{"formula": "trigonal TiPt2S3Se3", "sg": "No. 156", "xc": "rVV10", "density of electronic states g(E) within roughly 0.2 eV on either side of the Fermi level [states/eV per atom]": 0.170, "shear modulus (VRH average) [GPa]": 28.64, "aggregate Young's modulus Y (VRH) [GPa]": 71.24, "elastic constant C11 [GPa]": 148.5, "elastic constant C12 [GPa]": 44.44, "elastic constant C13 [GPa]": 25.84}
{"formula": "hexagonal Hf4MgGaN2", "sg": "No. 187", "xc": "optB88-vdW", "density of electronic states g(E) within roughly 0.2 eV on either side of the Fermi level [states/eV per atom]": 0.421}
{"formula": "ScInCS", "sg": "P2/m", "case": "+0.5% uniaxial strain along [001]", "xc": "r2SCAN", "density of electronic states g(E) within roughly 0.2 eV on either side of the Fermi level [states/eV per atom]": 0.117, "total energy per atom referenced to zero strain [meV per atom]": 0.250, "uniaxial stress (tension positive) [GPa]": 0.903}
{"formula": "trigonal SnVS4", "sg": "No. 164", "xc": "LDA", "density of electronic states g(E) within roughly 0.2 eV on either side of the Fermi level [states/eV per atom]": 0.333, "spin polarisation of the electronic states near the Fermi level [%]": 64.48, "max. atomic spin moment ms [Bohr magnetons]": 0.889, "magnetocrystalline anisotropy K per atom (K > 0 for an easy axis) [meV per atom]": -0.004, "magneto-crystalline anisotropy energy (MAE) per volume (positive values favour an easy axis) [MJ/m³]": -0.038, "orbital magnetic moment μL of the most magnetic species [Bohr magnetons]": -0.010}
{"formula": "trigonal LiYbAg2Sb2", "sg": "No. 164", "case": "(0001) biaxial strain, ε = -3%", "xc": "PBEsol", "remark": "doubtful: the average over energy may be far from the value at the Fermi level itself, and can even change the other way", "density of electronic states g(E) within roughly 0.2 eV on either side of the Fermi level [states/eV per atom]": 1.058}
{"formula": "tetragonal LaRu2GeSi", "sg": "No. 107", "case": "+2.25% biaxial strain in (001), no Poisson relaxation", "xc": "PBEsol", "density of electronic states g(E) within roughly 0.2 eV on either side of the Fermi level [states/eV per atom]": 0.456, "total energy per atom referenced to zero strain [meV per atom]": 18.44, "average of the two in-plane principal stresses (tension taken as positive) [GPa]": 7.326}
{"formula": "Cu4Zn3", "sg": "Immm", "case": "at 7.5 GPa", "xc": "HISS", "density of electronic states g(E) within roughly 0.2 eV on either side of the Fermi level [states/eV per atom]": 0.214}
{"formula": "rhombohedral Pt3Al4", "sg": "No. 166", "xc": "HSE06", "density of electronic states g(E) within roughly 0.2 eV on either side of the Fermi level [states/eV per atom]": 0.272}